* tetragonal CsS2Ti in #119: hybrid DFT (HSE06) computed band gap 1.6 eV
* W3Se6S4 in C2: G0W0 with spin-orbit coupling computed band gap 1.9 eV
* monoclinic S7TiWZr in #6: r²SCAN+rVV10 computed band gap 0.0 eV
* ZnGeF4 in P21/c: DFT (r2SCAN) computed band gap 4.7 eV
* orthorhombic AgAuO2Pt in #36: DFT (r2SCAN) computed band gap 0.0 eV
* hexagonal CoIr4Mn3 in #194: DFT (r2SCAN) computed band gap 0.0 eV
* tetragonal AgBa2O4Sc in #123: TASK computed band gap 3.3 eV
* B1 BaTe: hybrid DFT (HSE06) computed band gap 2.3 eV
* Mn3Co2Ge5 in C2: DFT (r2SCAN) computed band gap 0.0 eV
* orthorhombic GeY3 in #62: DFT (r2SCAN) computed band gap 0.0 eV
* cubic Cs2Si4Sr in #198: DFT (r2SCAN) computed band gap 2.0 eV
* LuTe2 in C2/m: hybrid DFT (HSE06) computed band gap 1.5 eV
* hexagonal CNRe in #187: DFT (r2SCAN) computed band gap 0.4 eV
* orthorhombic O8ScSr4Ta in #65: DFT (r2SCAN) computed band gap 3.6 eV
* triclinic Fe9(OH)27·5H2O in #1: r²SCAN+U+rVV10 computed band gap 2.4 eV
* La5P3Te in Cmcm: hybrid DFT (HSE06) computed band gap 0.0 eV
* orthorhombic Br2Sr in #62: hybrid DFT (HSE06) computed band gap 5.6 eV
* rhombohedral Al2BaO7Sb2 in #155: hybrid DFT (HSE06) computed band gap 4.4 eV
* monoclinic H7LuMgTi in #14: r²SCAN+rVV10 computed band gap 0.0 eV
* Pb2ScOsO6 in Ima2: hybrid DFT (HSE06) computed band gap 0.0 eV
* trigonal ScSeSi in #164: hybrid DFT (HSE06) computed band gap 0.0 eV
* MnCrVS3 in P6322: hybrid DFT (HSE06) computed band gap 0.5 eV
* orthorhombic CsPaSe3 in #62: HSEsol computed band gap 2.4 eV
* orthorhombic BO in #58: hybrid DFT (HSE06) computed band gap 4.1 eV